Calculated properties

According to GGA-PBEsol, Ga$_3$AlN$_4$ (P3m1) (biaxial ε$_∥$ = +2.4%, (10$\bar{1}$0) plane) has a unit-cell parameter c of 10.53 angstrom, a theoretical density of 5.268 g cm⁻³, a mean nearest-neighbour distance of 1.938 angstrom, a shortest center-to-vertex distance in the N coordination polyhedron of 1.921 angstrom, a first-shell N bond distance (max.) of 1.993 angstrom and a (10$\bar{1}$0) out-of-plane strain of -1.441 %. At the DFT-LDA level, Mo2IrCu (Pmm2) (at 6 GPa) shows a volume of 13.5 Å³/atom.